r2SCAN run on GdPdP (P63/mmc), (0001) surface finished: r2SCAN E_ads(CH4, molecular) = -0.23 eV
r2SCAN run on Th2Ir2In (P4/mbm), (201) surface finished: r2SCAN E_ads(CH4, molecular) = -0.19 eV, final-state energy for CH4 dissociation onto adjacent sites (r2SCAN) = 0.31 eV
r2SCAN run on PtNiSi (P-62m), (11-21)-oriented surface finished: r2SCAN E_ads(CH4, molecular) = -0.12 eV
r2SCAN run on CuScSi (Pnma), (101)-oriented surface finished: r2SCAN E_ads(CH4, molecular) = -0.24 eV
r2SCAN run on InPd2Th2 (P4/mbm), (201)-oriented surface finished: r2SCAN E_ads(CH4, molecular) = -0.21 eV, final-state energy for CH4 dissociation onto adjacent sites (r2SCAN) = -0.51 eV